| formula | system | functional | remark | result |
|---|---|---|---|---|
| the gas-phase reaction Sn(Me-amd)2 + H2O → Sn(OH)(Me-amd) + HMe-amd | Me-amd: N,N'-dimethylacetamidinato | ωB97M-V//PBE0-D3(BJ) | not checked against measurements | heat of reaction at 298 K (ΔH, negative if exothermic) 9.1 kJ mol⁻¹; ΔG_rxn at 298 K and 1 bar 0.0 kJ mol⁻¹; ΔG_rxn at 500 K and 1 bar -10 kJ mol⁻¹; ΔG_rxn at 700 K and 1 bar -20 kJ mol⁻¹ |
| gas-phase oxidative addition MoCp2 + NH3 → MoH(NH2)Cp2 | - | ωB97M-V//ωB97X-D3(BJ) | this method missed its lab check on transition metals' reaction enthalpies | heat of reaction ΔH at 298 K -28.6 kJ mol⁻¹; Gibbs free energy of the products relative to the reactants at 100 °C and 1 bar 34.8 kJ mol⁻¹; Gibbs free energy of the products relative to the reactants at 200 °C and 1 bar 51.0 kJ mol⁻¹; Gibbs free energy of the products relative to the reactants at 300 °C and 1 bar 66.9 kJ mol⁻¹; Gibbs free energy of the products relative to the reactants at 400 °C and 1 bar 82.4 kJ mol⁻¹ |